formula  space group  functional  density ρ [g cm⁻³]  E_coh per atom [eV atom⁻¹]
KVCl3  P63/mmc, no. 194  r²SCAN+rVV10  2.72  3.96